Calculated properties

CdBeSeTe (space group R3m) by PBE0 => average volume per atom 26 Å3/atom